Calculated properties

Compound	Symmetry	Case	Method	Remark	Substitution energy [eV]
Ti<sub>2</sub>VCN<sub>2</sub>	I4mm, tetragonal	P<sub>C</sub>, 1 in 5	r2SCAN+rVV10	-	2.46
Sc<sub>4</sub>BiAsSe<sub>2</sub>	P2/m, monoclinic	S<sub>Se</sub> (site 2 of 2), 1 in 8	MS-B86bl	doubtful: it includes the strain energy of another functional's geometry	-0.49
In<sub>6</sub>As<sub>5</sub>Sb	P-1, triclinic	Se<sub>As</sub> (site 2 of 3), 1 in 10	DFT-HSE06	doubtful: it includes the strain energy of another functional's geometry	-1.05
Hf<sub>3</sub>Co<sub>2</sub>Cu<sub>3</sub> intermetallic	P31m, trigonal	Rh<sub>Co</sub>, 1 in 6	SevenNet-0 (machine-learned potential)	-	-0.70
Hf<sub>4</sub>ZrCu intermetallic	P4/mmm, tetragonal	Ta<sub>Zr</sub>, 1 in 4	SOGGA	doubtful: it includes the strain energy of another functional's geometry	0.56
Sr<sub>2</sub>CaP<sub>2</sub>O<sub>8</sub>	R-3m, rhombohedral	Sn<sub>P</sub>, 1 in 8	DFT-r2SCAN	-	8.49
ordered PbSe<sub>0.5</sub>S<sub>0.5</sub>	P4/mmm, tetragonal	As<sub>Se</sub>, under +0.75% of biaxial strain in the (001) plane, 1 in 8	DFT-PBEsol	-	1.52
magnesium bismuth oxide MgBiO<sub>3</sub>	R3, rhombohedral	Ca<sub>Mg</sub> (site 1 of 2), 1 in 8	PET-OMat-S (machine-learned potential)	-	-1.02
AgAsO3	R-3	Cu substituting for Ag, 1 in 8	SevenNet-0 (machine-learned potential)	-	-0.08
IrPTe	Pbca, orthorhombic	N<sub>P</sub>, 1 in 8	DFT-HSE06	doubtful: it includes the strain energy of another functional's geometry	3.98
tantalum palladium sulfide Ta<sub>2</sub>PdS<sub>6</sub>	C2/m, monoclinic	Ir<sub>Ta</sub>, 1 in 6	rev-vdW-DF2	doubtful: it includes the strain energy of another functional's geometry	3.65
Ca<sub>2</sub>Pt<sub>2</sub>In<sub>3</sub>Ga intermetallic	Cm, monoclinic	Y<sub>Ca</sub> (next to 3 Ga, 7 In and 3 Pt), 1 in 8	DFT-PBEsol	-	-0.32
ScZrIn	P63/mmc	Sn substituting for In, 1 in 12	PET-OMAD-S (machine-learned potential)	-	-0.80
strontium silver copper antimonide SrAgCu<sub>2</sub>Sb<sub>2</sub>	P-3m1, trigonal	In<sub>Sb</sub>, 1 in 8	DFT-r2SCAN	-	0.54
pentamolybdenum trisilicide	C2/c, monoclinic	C<sub>Si</sub> (next to 8 Mo and 2 Si), 1 in 12	DFT-r2SCAN	-	3.07
scheelite-type BaWO4	I41/a	Ru substituting for W, 1 in 4	DFT-HSE06	-	6.38
BaPd2Al9	P6/mmm	Ni substituting for Pd, 1 in 4	DFT-PBEsol	-	0.06
zirconium ruthenium carbide ZrRu<sub>3</sub>C	Pm-3m, cubic	Mo<sub>Zr</sub>, 1 in 8	DFT-PBEsol	-	2.76
titanium platinum selenide TiPtSe<sub>4</sub>	-	Ta<sub>Ti</sub> in a sheet, 1 in 6	DFT-HSE06	doubtful: it includes the strain energy of another functional's geometry	1.55
AuCu<sub>2</sub>Zn intermetallic	P4/mmm, tetragonal	In<sub>Zn</sub>, 1 in 8	DFT-HSE06	doubtful: it includes the strain energy of another functional's geometry	0.30
W<sub>3</sub>Se<sub>2</sub>Te<sub>4</sub>	P3m1, trigonal	Sb<sub>Se</sub> (site 2 of 2), 1 in 8	r2SCAN+rVV10	-	1.97
Hg<sub>2</sub>Zn<sub>2</sub>S<sub>3</sub>Te	Pm, monoclinic	Br<sub>S</sub> (site 3 of 6), 1 in 12	DFT-r2SCAN	-	0.41
Hf<sub>5</sub>Zr<sub>2</sub>C<sub>3</sub>N<sub>4</sub>	Cm, monoclinic	S<sub>N</sub> (site 3 of 4), 1 in 12	DFT-r2SCAN	doubtful	1.93
KB3S5	P1	Al substituting for B (site 2 of 3), 1 in 12	DFT-HSE06	doubtful: it includes the strain energy of another functional's geometry	-0.97
strontium gold copper silicide SrAuCuSi<sub>2</sub>	I-4m2, tetragonal	Ni<sub>Cu</sub>, 1 in 5	DFT-r2SCAN	-	-0.21
GeCu<sub>2</sub>O<sub>4</sub>	Fddd, orthorhombic	Ta<sub>Ge</sub>, 1 in 4	SCAN+rVV10	not the ground state; doubtful: it includes the strain energy of another functional's geometry	-3.36
Mg2TiRh4In	P4/mmm	Si substituting for In, 1 in 4	DFT-PBEsol	-	-1.08
AlB<sub>4</sub>P<sub>3</sub>As<sub>2</sub>	R3m, rhombohedral	O<sub>P</sub> (site 1 of 3), 1 in 12	r2SCAN+D3(BJ)	-	-0.12
tetragonal Cu2HgSnTe4	I-42m	Ni_Hg center, 1 in 4	DFT-HSE06	doubtful	1.09
M-fergusonite lutetium orthoniobate	-	Cd<sub>Lu</sub>, 1 in 4	DFT-PBEsol	-	8.66
potassium metaplumbate	Cmc2<sub>1</sub>, orthorhombic	Bi<sub>Pb</sub>, 1 in 6	DFT-r2SCAN	-	0.11
Sr<sub>2</sub>PtZn<sub>7</sub> intermetallic	C222, orthorhombic	Au<sub>Zn</sub> (site 4 of 5), 1 in 21	DFT-PBEsol	doubtful	-0.81